## monoclinic Rb2(SH)Br [P2_1/m, #11]
r²SCAN with spin–orbit coupling results
valence spin splitting: 0.00 meV
valence spin splitting coefficient α: 0.00 eV Å
conduction spin splitting: 0.00 meV
conduction spin splitting coefficient α: 0.00 eV Å

## trigonal InGaSiF6 [P3m1, #156]
r²SCAN with spin–orbit coupling results
valence spin splitting: 5 meV
conduction spin splitting: 87 meV

## trigonal NaAcBe2H8 [P-3, #147]
r²SCAN with spin–orbit coupling results
valence spin splitting: 0.00 meV
valence spin splitting coefficient α: 0.00 eV Å
conduction spin splitting: 0.00 meV
conduction spin splitting coefficient α: 0.00 eV Å

## C9H5ClN2O2 [P-1]
r²SCAN with spin–orbit coupling results
valence spin splitting: 0.00 meV
valence spin splitting coefficient α: 0.00 eV Å
conduction spin splitting: 0.00 meV
conduction spin splitting coefficient α: 0.00 eV Å

## rhombohedral CsMgAsO4 [R-3, #148]
r²SCAN with spin–orbit coupling results
valence spin splitting: 0.00 meV
valence spin splitting coefficient α: 0.00 eV Å
conduction spin splitting: 0.00 meV
conduction spin splitting coefficient α: 0.00 eV Å

## monoclinic Rb2VSeS2 [C2/m, #12]
r²SCAN with spin–orbit coupling results
valence spin splitting: 0.00 meV
valence spin splitting coefficient α: 0.00 eV Å
conduction spin splitting: 0.00 meV
conduction spin splitting coefficient α: 0.00 eV Å

## rhombohedral LaInS2 [R3m, #160]
r²SCAN with spin–orbit coupling results
valence spin splitting: 0.00 meV
conduction spin splitting: 35 meV
conduction spin splitting coefficient α: 0.28 eV Å

## monoclinic C13H11N3O3 [Pc, #7]
r²SCAN with spin–orbit coupling results
valence spin splitting: 0.00 meV
conduction spin splitting: 0.00 meV

## monoclinic rhodium tribromide (RhBr3) [C2/m, #12]
r²SCAN with spin–orbit coupling results
valence spin splitting: 0.00 meV
valence spin splitting coefficient α: 0.00 eV Å
conduction spin splitting: 0.00 meV
conduction spin splitting coefficient α: 0.00 eV Å

## Cs3ScF6 [P4/mnc]
r²SCAN with spin–orbit coupling results
valence spin splitting: 0.00 meV
valence spin splitting coefficient α: 0.00 eV Å
conduction spin splitting: 0.00 meV
conduction spin splitting coefficient α: 0.00 eV Å

## rhombohedral Na7PaS6 [R3, #146]
r²SCAN with spin–orbit coupling results
valence spin splitting: 11 meV
conduction spin splitting: 3 meV

## triclinic ZnInGaTe2S2 [P1, #1]
r²SCAN with spin–orbit coupling results
valence spin splitting: 14 meV
valence spin splitting coefficient α: 0.36 eV Å
conduction spin splitting: 8 meV
conduction spin splitting coefficient α: 0.38 eV Å

## monoclinic Pb2BrF3 [C2/m, #12]
r²SCAN with spin–orbit coupling results
valence spin splitting: 0.00 meV
valence spin splitting coefficient α: 0.00 eV Å
conduction spin splitting: 0.00 meV
conduction spin splitting coefficient α: 0.00 eV Å

## monoclinic RbCo5S8 [C2/m, #12]
r²SCAN with spin–orbit coupling results
valence spin splitting: 0.00 meV
valence spin splitting coefficient α: 0.00 eV Å
conduction spin splitting: 0.00 meV
conduction spin splitting coefficient α: 0.00 eV Å

## triclinic C8H32Mg2N2O24 [P-1, #2]
r²SCAN with spin–orbit coupling results
valence spin splitting: 0.00 meV
valence spin splitting coefficient α: 0.00 eV Å
conduction spin splitting: 0.00 meV
conduction spin splitting coefficient α: 0.00 eV Å

## C11H11N3O [P21]
r²SCAN with spin–orbit coupling results
valence spin splitting: 0.00 meV
conduction spin splitting: 0.00 meV

## K4AuICl2 [P2/m]
r²SCAN with spin–orbit coupling results
valence spin splitting: 0.00 meV
valence spin splitting coefficient α: 0.00 eV Å
conduction spin splitting: 0.00 meV
conduction spin splitting coefficient α: 0.00 eV Å

## orthorhombic RbKSbF5 [Cmcm, #63]
r²SCAN with spin–orbit coupling results
valence spin splitting: 0.00 meV
valence spin splitting coefficient α: 0.00 eV Å
conduction spin splitting: 0.00 meV
conduction spin splitting coefficient α: 0.00 eV Å

## tetragonal Na2CdSnS4 [I-4, #82]
r²SCAN with spin–orbit coupling results
valence spin splitting: 0.00 meV
conduction spin splitting: 0.00 meV

## Y2HfS5 [Cmcm]
r²SCAN with spin–orbit coupling results
valence spin splitting: 0.00 meV
valence spin splitting coefficient α: 0.00 eV Å
conduction spin splitting: 0.00 meV
conduction spin splitting coefficient α: 0.00 eV Å

## orthorhombic KY2AgS4 [Cmcm, #63]
r²SCAN with spin–orbit coupling results
valence spin splitting: 0.00 meV
valence spin splitting coefficient α: 0.00 eV Å
conduction spin splitting: 0.00 meV
conduction spin splitting coefficient α: 0.00 eV Å

## tetragonal SrCaSi [P4/nmm, #129]
r²SCAN with spin–orbit coupling results
valence spin splitting: 0.00 meV
valence spin splitting coefficient α: 0.00 eV Å
conduction spin splitting: 0.00 meV
conduction spin splitting coefficient α: 0.00 eV Å

## orthorhombic RbNaNiP2 [Cmcm, #63]
r²SCAN with spin–orbit coupling results
valence spin splitting: 0.00 meV
valence spin splitting coefficient α: 0.00 eV Å
conduction spin splitting: 0.00 meV
conduction spin splitting coefficient α: 0.00 eV Å

## monoclinic In2ClF [P2_1/m, #11]
r²SCAN with spin–orbit coupling results
valence spin splitting: 0.00 meV
valence spin splitting coefficient α: 0.00 eV Å
conduction spin splitting: 0.00 meV
conduction spin splitting coefficient α: 0.00 eV Å

## triclinic C30H30N2O16Y2 [P-1, #2]
r²SCAN with spin–orbit coupling results
valence spin splitting: 0.00 meV
valence spin splitting coefficient α: 0.00 eV Å
conduction spin splitting: 0.00 meV
conduction spin splitting coefficient α: 0.00 eV Å

## trigonal NaBaAsO4 [P3m1, #156]
r²SCAN with spin–orbit coupling results
valence spin splitting: 0.00 meV
conduction spin splitting: 0.00 meV

## triclinic C26H48Cl2P2Pd [P1, #1]
r²SCAN with spin–orbit coupling results
valence spin splitting: 6 meV
valence spin splitting coefficient α: 0.07 eV Å
conduction spin splitting: 0.00 meV

## C14H18Ag2I4N2 [P-1]
r²SCAN with spin–orbit coupling results
valence spin splitting: 0.00 meV
valence spin splitting coefficient α: 0.00 eV Å
conduction spin splitting: 0.00 meV
conduction spin splitting coefficient α: 0.00 eV Å

## hexagonal BaZnOTe [P6_3mc, #186]
r²SCAN with spin–orbit coupling results
valence spin splitting: 0.00 meV
conduction spin splitting: 6 meV
conduction spin splitting coefficient α: 0.37 eV Å

## triclinic C24H40FeN2O4 [P-1, #2]
r²SCAN with spin–orbit coupling results
valence spin splitting: 0.00 meV
valence spin splitting coefficient α: 0.00 eV Å
conduction spin splitting: 0.00 meV
conduction spin splitting coefficient α: 0.00 eV Å

## C14H15BrO3 [P21]
r²SCAN with spin–orbit coupling results
valence spin splitting: 0.00 meV
conduction spin splitting: 0.00 meV

## Sr2BiAlSe5 [Cmc21]
r²SCAN with spin–orbit coupling results
valence spin splitting: 30 meV
conduction spin splitting: 5 meV
conduction spin splitting coefficient α: 0.20 eV Å